DFT results

amorphous form of AlF3, ligand transfer F* + BCl3 → Cl* + BFCl2, which hands Cl to a top Al atom (originally bonded to 5 F), 1.39 nm² cell by rev-vdW-DF2//r2SCAN+rVV10 (remark: r2SCAN+rVV10 missed its lab check on barriers; one site of one small amorphous model; the barrier may be largely the molecule's release from another site) => intrinsic activation energy (relative to the adsorbed reactant) 0.57 eV, apparent activation barrier relative to the separated reactants -0.01 eV, reverse barrier height referenced to the adsorbed products 0.75 eV, E_a,overall (largest rise from any state to a later one, incl. desorption) 0.57 eV
pair of Mo(110) electrodes separated by amorphous Al2O3, Al atom (bonded to 4 O at 1.83 to 2.01 Å and 2 Mo at 2.80 to 3.14 Å; 2.4 Å into the amorphous Al2O3 from the electrode's outer plane) in a stack by PBEsol ΔSCF on r2SCAN geometries (remark: atoms' shifts narrowly missed their lab check; one small model of the interface; the stack has a lower, rebuilt form; the oxide's binding energies are probably too high) => Al 2p XPS peak position in binding energy (E_F = 0, calibrated to one measured peak) 74.22 eV
Ge, S_Ge–Sn_Ge complex, net spin 1 μB at charge +1 and 0 μB at charge 0 by HISS (remark: it has rearranged away from the named sites) => configuration coordinate displacement ΔQ for the +1/0 transition 7.90 amu^½ Å, largest single-atom relaxation between charge states +1 and 0 1.09 Å
Al(acac)(CH3)2 on the Mo(111) surface, acac: acetylacetonate by rev-vdW-DF2 => ΔZPE of adsorption -0.12 eV, net Bader charge of the adsorbate -1.19 e, ΔΦ upon adsorption (1 adsorbate per 1.55 nm²) -0.44 eV
the aqueous cleavage of the B-O bond of B(OH)2-OSi(OH)3 (a cluster model of borosilicate glass) by water, 6 further explicit waters, in pure water, associative path by PBE0-D3(BJ)/SMD//B3LYP-D4 (remark: this method missed its lab check; in ωB97M-V/SMD it lies below a neighboring minimum, so is no barrier from that side) => relative free energy of the second transition structure (H transfer) at 25 °C, with the sum of the isolated reactants set to zero 16.6 kJ mol⁻¹, Gibbs free energy of the fourth transition state (B-O bond cleavage) relative to the separated reactants at 25 °C 36.5 kJ mol⁻¹
MoC (No. 187), v_Mo migration, self-diffusion by HSE06 on r2SCAN geometries (remark: not checked against measurements; a hybrid on so coarse a k-mesh is unreliable in a metal; activation energies built on it missed their lab check) => activation energy for migration in three dimensions 3.12 eV
amorphous indium gallium oxide with an atomic In:Ga ratio of 1:2, In atom (bonded to 6 O at 2.06 to 2.38 Å), defect-free, quenched sample 6 by HSE06 on r2SCAN geometries (remark: such values missed their lab check, which had only other elements; a learned potential made the glass) => ¹¹⁵In NQCC (C_Q) -334 MHz
GaN, S_N–v_Ga complex, charge +1, spin 3/2, about C3v symmetry, nucleus: S with 3 Ga at 2.29 Å, part of the defect, 3.04 Å from the atom with the most spin by hybrid DFT (HSE06) (remark: the ground state is unsure; the isotropic part lacks core polarization) => ³³S hfcc a_iso 25.3 MHz, b(³³S) [A∥ = a + 2b] 2.11 MHz
the reaction 3 MoBr4(g) + 13 SiCl4(g) + 8 H2(g) → Mo3Si(s) + 12 SiBrCl3(g) + 16 HCl(g) by r2SCAN+rVV10//rev-vdW-DF2 (remark: this method missed its lab check, putting depositions too far uphill) => ΔE_elec of reaction 6.13 eV, reaction free energy at 200 °C with each gas at 1 bar 2.87 eV, reaction free energy at 300 °C with each gas at 1 bar 2.18 eV, reaction free energy at 400 °C with each gas at 1 bar 1.49 eV
aqueous oxidation of the Si-As bond of SiH2(OH)-AsH2 (a cluster model of arsenic-doped silicon) by H2SO5, 3 further explicit waters, etchant at 1 mol/L, its parts already together, multistep oxidation by LC-ωPBE-D3(BJ)/SMD//B3LYP-D4 (remark: this method missed its lab check; the change with temperature is unreliable; B3LYP-D4 and ωB97M-V disagree, so the saddle may be misplaced) => log10(k_Eyring/s⁻¹) per bond at 80 °C with 1 mol/L pre-associated etchant -3.4, log10(k_Eyring/s⁻¹) per bond at 130 °C with 1 mol/L pre-associated etchant -2.4
amorphous indium zinc oxide with an atomic In:Zn ratio of 5:1, In atom (neighbours O at 2.09, 2.14, 2.19 and 2.30 Å; H at 1.75 Å; nearest metal Zn at 3.22 Å; 1.75 Å from the defect) at an O vacancy holding two H (charge 0; as two H on metals; the missing O was bonded to 3 In; nearest metals In at 2.0 Å, In at 2.3 Å, In at 2.5 Å, Zn at 2.9 Å and In at 3.4 Å) by DFT (r2SCAN) (remark: such values missed their lab check, which had only other elements; a learned potential made the glass) => ¹¹⁵In NQCC (C_Q) -304 MHz, EFG tensor asymmetry 0.40
one Hf atom replacing an Ni atom in the topmost plane of the spin-polarized, ferromagnetic Ni(100) surface by rev-vdW-DF2 => Hf z-coordinate relative to the top atoms of the clean slab (positive towards vacuum) 0.35 Å, distance of Hf from the ideal lattice position 0.35 Å, closest hafnium–nickel contact distance 2.53 Å, net Bader charge of Hf 1.34 e, change in the total magnetic moment of the slab -3.6 Bohr magnetons, maximum host-atom displacement 0.03 Å